DFT results

| Formula | System | Theory | Remark | Result |
|---|---|---|---|---|
| a-InGaZnO (In:Ga:Zn = 1:3:6) | Ga atom (bonded to 4 O at 1.80 to 1.94 Å), defect-free, melt-quenched sample 6 | r2SCAN with semicore states | such values missed their lab check; a learned potential made the glass; the sign means little, as η is near 1 | ⁷¹Ga quadrupole coupling C_Q (eQV_zz/h) 26.5 MHz |
| amorphous In-Ga oxide (In:Ga = 1:1) | Ga atom (bonded to 5 O; to 6 O without the defect; 3.30 Å from the defect) at interstitial H (charge +1; as a hydroxyl; nearest metals Ga at 2.3 Å, Ga at 2.5 Å, In at 2.7 Å, In at 2.8 Å and Ga at 3.3 Å) | HSE06 on r2SCAN geometries | such values missed their lab check; a learned potential made the glass; includes a lasting rearrangement of the glass; the sign means little, as η is near 1 | ⁷¹Ga quadrupole coupling C_Q (eQV_zz/h) -21.1 MHz |
| Ga-Zn-O in the amorphous phase (Ga:Zn at. ratio 5:1) | Ga atom (bonded to 4 O at 1.82 to 1.86 Å) (the 2nd highest in coupling of 3 such), defect-free, melt-quenched sample 3 | r2SCAN with semicore states | such values missed their lab check; a learned potential made the glass; the sign means little, as η is near 1 | ⁷¹Ga quadrupole coupling C_Q (eQV_zz/h) 15.8 MHz |
| amorphous Ga-Zn oxide (Ga:Zn = 1:2) | Ga atom (bonded to 4 O; 3.71 Å from the defect) at interstitial H (charge -1; as H on metal; nearest metals Zn at 1.7 Å, Ga at 1.7 Å, Ga at 2.7 Å, Zn at 2.8 Å and Zn at 3.1 Å) | LAK on r2SCAN geometries | such values missed their lab check; a learned potential made the glass; usually not the lowest form at this charge | ⁷¹Ga quadrupole coupling C_Q (eQV_zz/h) 13.8 MHz |
| amorphous In-Ga-Zn oxide (In:Ga:Zn = 1:3:2) | Ga atom (bonded to 4 O; 3.88 Å from the defect) at interstitial H (charge +1; as a hydroxyl; nearest metals Ga at 2.3 Å, Ga at 2.4 Å, Zn at 2.5 Å, Zn at 2.9 Å and Ga at 3.1 Å) | LAK on r2SCAN geometries | such values missed their lab check; a learned potential made the glass; includes a lasting rearrangement of the glass | ⁷¹Ga quadrupole coupling C_Q (eQV_zz/h) 13.2 MHz |
| Ga-Zn-O in the amorphous phase (Ga:Zn at. ratio 1:1) | Ga atom (bonded to 4 O at 1.85 to 1.87 Å), defect-free, melt-quenched sample 5 | r2SCAN with semicore states | such values missed their lab check; a learned potential made the glass | ⁷¹Ga quadrupole coupling C_Q (eQV_zz/h) 7.9 MHz |
| In-Ga-O in the amorphous phase (In:Ga at. ratio 2:1) | Ga atom (bonded to 4 O; 3.95 Å from the defect) at an O vacancy holding one H (charge +1; as H on metal; the missing O was bonded to 4 In; nearest metals In at 2.1 Å, In at 2.1 Å, In at 2.4 Å, In at 2.5 Å and Ga at 3.4 Å) | LAK on r2SCAN geometries | such values missed their lab check; a learned potential made the glass | ⁷¹Ga quadrupole coupling C_Q (eQV_zz/h) -23.9 MHz |
| a-InGaZnO (In:Ga:Zn = 1:4:1) | Ga atom (bonded to 5 O and 1 H; to 5 O without the defect; 1.83 Å from the defect) at interstitial H (charge -1; as H on metal; nearest metals Zn at 1.6 Å, Ga at 1.8 Å, Ga at 2.4 Å, Ga at 2.8 Å and Ga at 2.9 Å) | LAK on r2SCAN geometries | such values missed their lab check; a learned potential made the glass; usually not the lowest form at this charge; includes a lasting rearrangement of the glass | ⁷¹Ga quadrupole coupling C_Q (eQV_zz/h) -11.2 MHz |
| In-Ga-O in the amorphous phase (In:Ga at. ratio 1:5) | Ga atom (bonded to 5 O at 1.87 to 1.99 Å), defect-free, melt-quenched sample 6 | r2SCAN with semicore states | such values missed their lab check; a learned potential made the glass | ⁷¹Ga quadrupole coupling C_Q (eQV_zz/h) -12.5 MHz |
| amorphous-phase Ga2O3 | Ga atom (bonded to 4 O at 1.82 to 1.85 Å), defect-free, melt-quenched sample 6 | LAK on r2SCAN geometries | such values missed their lab check; a learned potential made the glass | ⁷¹Ga quadrupole coupling C_Q (eQV_zz/h) -16.8 MHz |
| In-Ga-O in the amorphous phase (In:Ga at. ratio 1:2) | Ga atom (neighbours O at 1.79, 1.87, 1.99 and 2.24 Å; H at 1.63 Å; nearest metal Ga at 2.80 Å; 1.63 Å from the defect) at an O vacancy holding one H (charge +1; as H on metal; the missing O was bonded to 3 Ga; nearest metals Ga at 1.7 Å, Ga at 1.9 Å, Ga at 2.2 Å, In at 3.2 Å and Ga at 3.7 Å) | DFT (r2SCAN) | such values missed their lab check; a learned potential made the glass; includes a lasting rearrangement of the glass; the sign means little, as η is near 1 | ⁷¹Ga quadrupole coupling C_Q (eQV_zz/h) 20.7 MHz; EFG asymmetry parameter η 0.88 |
| a-InGaZnO (In:Ga:Zn = 2:3:1) | Ga atom (with a share of the trapped electrons; neighbours O at 1.85, 1.95 and 2.01 Å; nearest metal In at 2.55 Å; 2.34 Å from the defect) at an O vacancy holding one H (charge -1; as H on metal; the missing O was bonded to 2 In, 1 Ga and 1 Zn; nearest metals In at 1.7 Å, Zn at 2.2 Å, Ga at 2.3 Å, In at 3.1 Å and Ga at 3.4 Å) | DFT (r2SCAN) | such values missed their lab check; a learned potential made the glass; it may ionize in a larger cell; metals trap two of the electrons, and in HSE06 such forms are almost never as stable as charge +1 | ⁷¹Ga quadrupole coupling C_Q (eQV_zz/h) -26.4 MHz; EFG asymmetry parameter η 0.42 |